Task: estimate the r2SCAN result for TiSi2P2SeS (Pnma).
Answer: max. atomic moment 0.28 Bohr magnetons, μ0M 0.00 T, absolute spin polarisation at the Fermi level 0.00 % and energy by which FM order is favored over the best competing order -18 meV per magnetic atom